First-principles data

According to DFT-r2SCAN, SrAl2C2 [P-3m1] (at 600 K) has a force from third-order IFCs as % of that from second-order IFCs at classical thermal displacements of 20, a Γ_4ph as a percentage of Γ_total for heat-carrying phonons of 7 and a 100 × κ_C/(κ_P + κ_C) of 2.
At the r2SCAN+U level, Sr₂CoInO₅ [No. 36] (at 600 K) shows a force from third-order IFCs as % of that from second-order IFCs at classical thermal displacements of 26, a Γ_4ph as a percentage of Γ_total for heat-carrying phonons of 20 and a 100 × κ_C/(κ_P + κ_C) of 35.
At the DFT-r2SCAN level, MnRh₂Te₂Se₂ [No. 12] (at 300 K) shows a force from third-order IFCs as % of that from second-order IFCs at classical thermal displacements of 19, a Γ_4ph as a percentage of Γ_total for heat-carrying phonons of 6 and a 100 × κ_C/(κ_P + κ_C) of 4.
According to DFT-r2SCAN, ferroelectric lithium niobate (at 300 K) has a force from third-order IFCs as % of that from second-order IFCs at classical thermal displacements of 16, a Γ_4ph as a percentage of Γ_total for heat-carrying phonons of 7 and a 100 × κ_C/(κ_P + κ_C) of 10.
According to DFT-r2SCAN, Na₃BeAlSi₂O₈ [No. 18] (at 300 K) has a force from third-order IFCs as % of that from second-order IFCs at classical thermal displacements of 15, a Γ_4ph as a percentage of Γ_total for heat-carrying phonons of 12 and a 100 × κ_C/(κ_P + κ_C) of 19.
According to r2SCAN+rVV10, Y3In3ZrTe8 [R-3m] (at 300 K) has a force from third-order IFCs as % of that from second-order IFCs at classical thermal displacements of 22, a Γ_4ph as a percentage of Γ_total for heat-carrying phonons of 11 and a 100 × κ_C/(κ_P + κ_C) of 13.
According to DFT-r2SCAN, Zn₂Sn₃O₈ [No. 186] (at 300 K) has a force from third-order IFCs as % of that from second-order IFCs at classical thermal displacements of 15, a Γ_4ph as a percentage of Γ_total for heat-carrying phonons of 6 and a 100 × κ_C/(κ_P + κ_C) of 5.
At the DFT-r2SCAN level, MgCd₄O₅ [No. 82] (at 300 K) shows a force from third-order IFCs as % of that from second-order IFCs at classical thermal displacements of 23, a Γ_4ph as a percentage of Γ_total for heat-carrying phonons of 13 and a 100 × κ_C/(κ_P + κ_C) of 2.
According to r2SCAN+rVV10, UP2S6 [P42/m] (at 600 K) has a force from third-order IFCs as % of that from second-order IFCs at classical thermal displacements of 22, a Γ_4ph as a percentage of Γ_total for heat-carrying phonons of 18 and a 100 × κ_C/(κ_P + κ_C) of 13.
According to r2SCAN+rVV10, Ni₂PtS₆ [No. 12] (at 600 K) has a force from third-order IFCs as % of that from second-order IFCs at classical thermal displacements of 22, a Γ_4ph as a percentage of Γ_total for heat-carrying phonons of 10 and a 100 × κ_C/(κ_P + κ_C) of 0.00.
At the DFT-r2SCAN level, Ti₆Ge₅ [No. 72] (at 600 K) shows a force from third-order IFCs as % of that from second-order IFCs at classical thermal displacements of 19, a Γ_4ph as a percentage of Γ_total for heat-carrying phonons of 12 and a 100 × κ_C/(κ_P + κ_C) of 14.
According to r2SCAN+U, Rb2NiF6 [Fm-3m] (at 300 K) has a force from third-order IFCs as % of that from second-order IFCs at classical thermal displacements of 19, a Γ_4ph as a percentage of Γ_total for heat-carrying phonons of 29 and a 100 × κ_C/(κ_P + κ_C) of 11.